{"formula": "Zr4InGa", "sg": "C2/m", "xc": "r²SCAN", "theoretical band gap [eV]": 0.00}
{"formula": "Ru4Rh", "sg": "I4/m, No. 87", "xc": "vdW-DF-cx", "density of states N(E) averaged over approximately E_F ± 0.2 eV [states/eV per atom]": 1.008}
{"formula": "Nb3Ru4Al", "sg": "R-3m", "xc": "LDA", "remark": "doubtful: it includes the strain energy of another functional's geometry", "ΔE_f [eV/atom]": -0.35}
{"formula": "W5Al", "sg": "C2/m, No. 12", "xc": "PET-OMat-S (machine-learned potential)", "G_H [GPa]": 101.8, "VRH-averaged elastic modulus E [GPa]": 269.1, "Poisson's ratio (Voigt–Reuss–Hill average)": 0.322, "longitudinal sound velocity v_l (polycrystalline) [km/s]": 4.860, "transverse acoustic velocity v_T in polycrystalline form [km/s]": 2.492, "Debye temperature from elastic wave velocities [K]": 330.0}